Simulation summary

[r²SCAN] low-density a-InGaZnO4 (ρ = 5.53 g/cm³), Ga atom (bonded to 4 O; 3.21 Å from the defect) at an O vacancy (charge +2; the missing O was bonded to 2 In and 1 Ga; nearest metals In at 2.1 Å, In at 2.5 Å, Ga at 2.6 Å, Ga at 3.2 Å and Zn at 3.6 Å) (remark: not checked against measurements; a learned potential made the glass; includes a lasting rearrangement of the glass; without the cell's charged background, about 0.2 eV higher per unit of positive charge; with the core hole its sign may differ): Ga 1s XPS binding energy shift (initial-state approximation) referenced to the mean of all Ga sites in the defect-free film = 0.18 eV, initial-state contribution to the Ga 1s binding energy shift, referenced to the same atom with no defect present = -0.03 eV